Computed values

compound & system & theory & remark & result \\
\hline
SiBr$_{2}$ on the Si-terminated (110) surface of Mo$_{3}$Si & - & rev-vdW-DF2 & some starts fell apart, so it may be short-lived & shortest bond from adsorbate Br to surface Mo 2.80 Å; shortest bond from adsorbate Si to surface Si 2.36 Å; shortest bond from adsorbate Si to surface Mo 2.46 Å; longest Br-Si bond length within the adsorbate 2.39 Å \\
HBr adsorbed on the Mo(110)(2×1)-O surface with O in threefold hollows at 1/2 ML & coverage 0.89 per nm², reacted: split into Br (on Mo) and H (on Mo), 1 Br-H bond opened & RPBE & - & shortest bond from adsorbate Br to surface Mo 2.67 Å \\